According to r2SCAN+D3(BJ)-ATM, NbOClBr2 (C2) has a calculated smallest direct gap of 2.363 eV.
At the r2SCAN+D3(BJ) level, BeCu2GeTe4 (I-4) shows a formation energy of -0.18 eV per atom.
At the MACE-MPA-0 (machine-learned potential) level, calcium sulphide (P63/mmc) (+1% strain along [11-20], no Poisson relaxation) shows an energy relative to the unstrained cell of 0.677 meV/atom and a uniaxial stress, positive in tension of 0.908 GPa.
At the LDA level, PdZn2 (P-3m1) shows a density of states within about 0.2 eV of the Fermi level of 0.346 states/eV per atom and a mean Fermi velocity of 8.548 10⁵ m/s.
According to rVV10, MgGe2I6 (C2/m) (remark: without LO-TO splitting) has a highest zone-center phonon frequency of 214 cm⁻¹.
At the LDA level, Bi3AsSe6 (R3m) ((0001)-plane biaxial strain: +1%) shows an energy relative to the unstrained cell of 1.560 meV/atom and a mean in-plane stress, positive in tension of 0.960 GPa.
At the PET-OMat-S (machine-learned potential) level, KSnSe2S (P-1) (remark: doubtful: it relaxed to a cell whose proportions differ from the given one's by over 8%) shows a highest zone-centre vibration of the computed cell of 416.8 cm⁻¹.
According to r2SCAN+SOC, TaNbWCu (P4mm) has a volume of 16.0 Å³ per atom.